1. In2AlN2As (Imm2), (100) surface, 3.7 Å film: r²SCAN+SOC VBM depth below vacuum 5.55 eV
2. Cd4Se3Te (R3m), (11-20) surface, 8.7 Å film: HISS VBM depth below vacuum 6.37 eV